SrGaGeH (P3m1)
functional: r²SCAN
vib. free energy (50 K): 65 meV per atom
vib. free energy (100 K): 62 meV per atom
vib. free energy (200 K): 45 meV per atom
vib. free energy (298 K): 20 meV per atom
vib. free energy (600 K): -94 meV per atom
vib. free energy (1000 K): -299 meV per atom

magnesium orthosilicate (Fddd)
functional: r²SCAN
vib. free energy (50 K): 84 meV per atom
vib. free energy (100 K): 83 meV per atom
vib. free energy (200 K): 76 meV per atom
vib. free energy (298 K): 63 meV per atom
vib. free energy (600 K): -9 meV per atom
vib. free energy (1000 K): -158 meV per atom